DFT results

At the r²SCAN level, Al on the Ru site (Al_Ru) in cubic RuTiSr2O6 [Fm-3m, cubic] (1/4 substitution) shows a substitution energy of -5.3 eV.
According to HSE, tetragonal CoIrLaP2 [I-4m2, tetragonal] has a C33 of 167.4 GPa, a C44 of 18.85 GPa and a Poisson's ratio ν_H in the Hill approximation of 0.351.
At the GGA-PBEsol level, monoclinic Sn2Ge6S4Te3Se [Cm, monoclinic] shows a mean atomic volume of 23 Å3/atom.
According to HISS, orthorhombic Ga4AgAu3Ba2 [C222, orthorhombic] has an electronic density of states near the Fermi level (within about 0.4 eV) of 0.440 states/eV per atom.
According to HSE, Cr on the Cd site (Cr_Cd) in stannite CdCu2SiTe4 (1/4 substitution) has a substitution energy of 0.6 eV.
According to r2SCAN+D3(BJ), monoclinic Ba6PN2 (010) [C2/m, monoclinic] (8.2 Å slab) (remark: doubtful: it includes the strain energy of another functional's geometry) has a surface energy γ of 0.3 J/m^2.
At the r²SCAN level, monoclinic Ga7LiNb10 [Cm, monoclinic] (long dopant–dopant distance) shows a shortest Li–Li distance of 5.058 Å.
In the lab, CaWO4 (I41/a) shows a bulk modulus of 76.5 GPa (scheelite, single crystal, 298 K, adiabatic). At the r²SCAN level, scheelite-type calcium tungstate shows a bulk modulus B_0 of 85 GPa.
At the HSE level, half-Heusler PtTiGe [F-43m, cubic] shows a bulk modulus B_0 of 174 GPa.
At the r2SCAN+SOC level, hexagonal Co5Mo (10-10) [P-62m, hexagonal] (7.5 Å slab) shows a surface energy γ of 2.6 J/m^2.
According to GGA-PBEsol, In on the Cd site (In_Cd) in cubic CdNi4Pr [F-43m, cubic] (1/4 substitution) has a substitution energy of -0.2 eV.
At the r²SCAN level, monoclinic GaAl3Se3S2 [Cm, monoclinic] (remark: doubtful: the cell and its end members may not have kept one structure) shows an enthalpy of mixing ΔH_mix from the C2/m end members Al4Se3S2 and Ga4Se3S2 of -23.16 meV/atom.
According to HSE12, Sr on the Rb site (Sr_Rb) in trigonal RhRb2F6 [P-3m1, trigonal] (1/6 substitution) has a theoretical width of the largest electronic gap close to E_F of 3.021 eV, a theoretical occupied-unoccupied gap of 0.000 eV, a net spin magnetization integrated over the cell of 2 μ_B and a maximum local spin moment of 0.530 μ_B.
According to PET-OMAD-S (machine-learned potential), neutral Mo on the Al site (Mo_Al) (site 5 of 5) in triclinic Al9NiMo2 [P1, triclinic] (36-atom cell, μ_i = μ_i(pure element)) has a formation energy E_f of 0.9 eV.
At the HSE level, rhombohedral ZnHg2MgTe4 (11-20) [R3m, rhombohedral] (11.3 Å slab) shows a theoretical energy band gap of 1.6 eV.
According to SG4, a neutral vacancy on the In sublattice (V_In) (next to 3 As and 1 Sb) in monoclinic Ga3In4As4Sb3 [Cm, monoclinic] (42-atom cell, μ_i = μ_i(pure element)) (remark: doubtful: it includes the strain energy of another functional's geometry) has a formation energy E_f of 1.3 eV.
According to r2SCAN+SOC, rhombohedral Ga3Ag3Mg (10-11) [R-3m, rhombohedral] (12.6 Å slab) (remark: doubtful: it includes the strain energy of another functional's geometry) has a surface energy γ of 0.6 J/m^2.
According to r²SCAN, orthorhombic Pd2Co [Immm, orthorhombic] has an electronic density of states near the Fermi level (within about 0.2 eV) of 0.626 states/eV per atom, a mean Fermi velocity ⟨v_F⟩ of 4.818 10⁵ m/s, an electron spin polarization in an energy window around E_F of -60.55 % and a maximum local spin moment of 2.247 μ_B.
According to BLYP+D3(BJ), MgZnGe4O10 [C2] (remark: doubtful: it includes the strain energy of another functional's geometry) has a ΔE_f of -1.7 eV/atom.
According to r²SCAN, the (110) surface of CoNiCu3Al5 [P4mm] (6.2 Å film) has a total magnetic moment per atom of 0.1 Bohr magnetons per atom.
According to HSE, a neutral Co vacancy in CoPt3Cu2 [Pmm2] (36-atom cell, from the pure elements) (remark: doubtful: it includes the strain energy of another functional's geometry) has a formation energy E_f of 1.6 eV.
According to PBE0+SOC, tetragonal In2CS [P-4m2, tetragonal] has a bulk modulus B_0 of 90 GPa.
At the GGA-PBEsol level, cubic CoNbSi [F-43m, cubic] shows a mean atomic volume of 14 Å3/atom.
According to HSEsol, La on the Sr site (La_Sr) (7-fold site) in orthorhombic CuSr [Pnma, orthorhombic] (1/16 substitution) has an electronic density of states near the Fermi level (within about 0.4 eV) of 0.501 states/eV per atom.